At the HSE06 ΔSCF on r²SCAN+rVV10 geometries level, a Ge atom (bonded to 4 H) of intact adsorbed GeH4 on bare m-HfO2(001) surface (adsorbed at a surface density of 0.95 × 10¹⁴ per cm²) (remark: not checked against measurements; the surface is metastable, as it has a lower form; a 3p hole stands in for the 3d one; at best metastable, as a reacted form is lower) shows a Ge 3d5/2 chemical shift referenced to the germanium atom bonded to 4 H in the free GeH4 molecule of -0.10 eV.